Computed values

hcp Ru, +2.25% shear deformation between [0001] and [1-100] by DFT-PBEsol -> lowest Γ-point phonon frequency excluding acoustic modes (imaginary reported as negative) 199.4 cm^-1
In<sub>2</sub>AgZn (space group Fm-3m) by PET-OMAD-S (machine-learned potential) -> lowest Γ-point phonon frequency excluding acoustic modes (imaginary reported as negative) 65.27 cm^-1
SrNaIn<sub>2</sub> (space group Fm-3m), -2.4% uniaxial deformation along [110] by DFT-r2SCAN -> lowest Γ-point phonon frequency excluding acoustic modes (imaginary reported as negative) 52.76 cm^-1
LaAlSi (space group I41md), +2% biaxial strain in the (001) plane by PBE+D3 -> lowest Γ-point phonon frequency excluding acoustic modes (imaginary reported as negative) 108.0 cm^-1
Re3N2S3 (space group P-62m) by PET-OMAD-S (machine-learned potential) -> lowest Γ-point phonon frequency excluding acoustic modes (imaginary reported as negative) -143.3 cm^-1
CsCl-type LiHg, -0.75% uniaxial deformation along [110] by DFT-PBEsol -> lowest Γ-point phonon frequency excluding acoustic modes (imaginary reported as negative) 278.5 cm^-1
ordered AlP<sub>0.5</sub>As<sub>0.25</sub>Sb<sub>0.25</sub> (space group P-42m), -3.6% uniaxial deformation along [110] by GFN1-xTB (tight binding) -> lowest Γ-point phonon frequency excluding acoustic modes (imaginary reported as negative) 40.28 cm^-1
ordered PbW<sub>0.5</sub>Mo<sub>0.5</sub>O<sub>4</sub> (space group I-4) by PET-OMat-S (machine-learned potential) -> lowest Γ-point phonon frequency excluding acoustic modes (imaginary reported as negative) 50.24 cm^-1
Cs<sub>2</sub>LiSbBr<sub>6</sub> (space group P4/mmm) by PET-OMat-S (machine-learned potential) -> lowest Γ-point phonon frequency excluding acoustic modes (imaginary reported as negative) -71.18 cm^-1
MgCo<sub>2</sub>O<sub>3</sub> (space group Imm2) by SevenNet-0 (machine-learned potential) (remark: not the ground state) -> lowest Γ-point phonon frequency excluding acoustic modes (imaginary reported as negative) 96.71 cm^-1
CuPt-ordered GaP<sub>0.5</sub>As<sub>0.5</sub>, under uniaxial strain of +3% in the [0001] direction, other dimensions fixed by DFT-PBE -> lowest Γ-point phonon frequency excluding acoustic modes (imaginary reported as negative) 71.83 cm^-1
L10 NiFe (space group P4/mmm), -0.5% biaxial strain parallel to (001) by CHGNet 0.3.0 (machine-learned potential) -> lowest Γ-point phonon frequency excluding acoustic modes (imaginary reported as negative) 131.2 cm^-1
CdZnSnO4 (space group Imma) by SevenNet-0 (machine-learned potential) -> lowest Γ-point phonon frequency excluding acoustic modes (imaginary reported as negative) 49.07 cm^-1
InAlO<sub>3</sub> (space group R3m) by SevenNet-0 (machine-learned potential) -> lowest Γ-point phonon frequency excluding acoustic modes (imaginary reported as negative) 168.6 cm^-1
wurtzite InN (space group P63mc) by PBE+D3 -> lowest Γ-point phonon frequency excluding acoustic modes (imaginary reported as negative) 81.89 cm^-1
hcp Co by DFT (LDA) -> lowest Γ-point phonon frequency excluding acoustic modes (imaginary reported as negative) 171.6 cm^-1
rock salt GaN, -1.5% biaxial strain parallel to (001) by SevenNet-0+D3(BJ) (machine-learned potential) -> lowest Γ-point phonon frequency excluding acoustic modes (imaginary reported as negative) -145.6 cm^-1
ordered W<sub>0.5</sub>Mo<sub>0.5</sub>O<sub>3</sub> (space group P4mm), ε<sub>biax</sub> = -2.4% in the (001) plane, all other strains zero by DFT-PBEsol (remark: doubtful) -> lowest Γ-point phonon frequency excluding acoustic modes (imaginary reported as negative) -380.9 cm^-1
B1 HfN, -0.8% biaxial strain parallel to (001) by PET-OMat-S (machine-learned potential) -> lowest Γ-point phonon frequency excluding acoustic modes (imaginary reported as negative) 465.4 cm^-1
Hf<sub>2</sub>AgCd (space group P4mm) by PET-OMAD-S (machine-learned potential) -> lowest Γ-point phonon frequency excluding acoustic modes (imaginary reported as negative) 82.55 cm^-1
ordered Si<sub>0.5</sub>Ge<sub>0.5</sub> (space group P3m1) by GFN1-xTB (tight binding) -> lowest Γ-point phonon frequency excluding acoustic modes (imaginary reported as negative) 50.19 cm^-1
VSiC<sub>2</sub> (space group P3m1) by PET-MAD-S 1.6 (machine-learned potential) -> lowest Γ-point phonon frequency excluding acoustic modes (imaginary reported as negative) 138.8 cm^-1
ordered Mg<sub>0.25</sub>Cd<sub>0.25</sub>Zn<sub>0.5</sub>Te (space group Cm) by SevenNet-0 (machine-learned potential) -> lowest Γ-point phonon frequency excluding acoustic modes (imaginary reported as negative) 35.04 cm^-1
TaNbCN (space group P4/mmm) by DFT-PBE -> lowest Γ-point phonon frequency excluding acoustic modes (imaginary reported as negative) 119.8 cm^-1
Al4As3Sb (space group R3m) by DFT-PBEsol -> lowest Γ-point phonon frequency excluding acoustic modes (imaginary reported as negative) 45.86 cm^-1
ordered In<sub>0.75</sub>Al<sub>0.25</sub>As<sub>0.75</sub>Sb<sub>0.25</sub> (space group R3m) by PET-OMat-S (machine-learned potential) -> lowest Γ-point phonon frequency excluding acoustic modes (imaginary reported as negative) 31.53 cm^-1
Zr5CuPb3 (space group P63/mcm), at 2 GPa by MACE-MPA-0 (machine-learned potential) -> lowest Γ-point phonon frequency excluding acoustic modes (imaginary reported as negative) 28.22 cm^-1
GaAlNP (space group R3m) by DFT-r2SCAN -> lowest Γ-point phonon frequency excluding acoustic modes (imaginary reported as negative) 132.7 cm^-1
Sr<sub>2</sub>CaO<sub>3</sub> (space group P-3m1), ε<sub>biax</sub> = +2.4% in the (0001) plane, all other strains zero by revPBE+D3 -> lowest Γ-point phonon frequency excluding acoustic modes (imaginary reported as negative) 92.53 cm^-1
TiMo (space group Cmmm), +1% uniaxial deformation along [001] by MACE-MPA-0 (machine-learned potential) -> lowest Γ-point phonon frequency excluding acoustic modes (imaginary reported as negative) 167.6 cm^-1
TiWRuAl<sub>2</sub> (space group I4mm) by MACE-MPA-0 (machine-learned potential) -> lowest Γ-point phonon frequency excluding acoustic modes (imaginary reported as negative) 113.9 cm^-1
ZnGeCl<sub>6</sub>, isolated sheet by PET-OMAD-S (machine-learned potential) -> lowest Γ-point phonon frequency excluding acoustic modes (imaginary reported as negative) 73.19 cm^-1